Simulation summary

| crystal | case | theory | E_def(surface) [eV] | E(adsorbate in adsorbed geometry) − E(relaxed free adsorbate) [eV] | interaction energy of the deformed adsorbate and surface [eV] | nonlocal dispersion contribution to the adsorption energy [eV] | adsorption-induced change in zero-point energy [eV] | harmonic wavenumber of the highest-frequency adsorbate mode [cm⁻¹] |
|---|---|---|---|---|---|---|---|---|
| CO adsorbed on bare Ge(100), with buckled dimers (p(2×2)) | coverage 0.78 per nm², intact | r²SCAN+rVV10 | 0.10 | 0.01 | -0.86 | -0.11 | 0.06 | 2068 |